Computed values

1. ordered AlSb₀.₂₅As₀.₅P₀.₂₅ (space group P4̄2m, tetragonal): SCAN (remark: doubtful: it includes the strain energy of another functional's geometry) mixing energy relative to Al₄Sb₃P and Al₄As₃P in the P4̄3m structure 23.43 meV atom⁻¹